formula; symmetry; theory; mean atomic volume [A^3/atom]
Rb3Sb7; R3m; HSEsol; 43
LiY2CuTe4; P3m1; r2SCAN+rVV10; 29
CsCuSe3; C2/c; DFT (r2SCAN); 34
KAg2BS3; P-1; r2SCAN+rVV10; 21
W2MnB6; Cmcm; DFT-PBE; 9
Na2CaBr4; Fd-3m; DFT-PBE; 34
CuGeSiO5; Imm2; DFT (r2SCAN); 17
AgMnF4; P-1; r2SCAN+U+rVV10; 12